DFT results

compound & symmetry & theory & cell volume per atom [Å³ per atom] \\
\hline
Pb5SSe2Te2 & I4mm & r2SCAN meta-GGA & 32 \\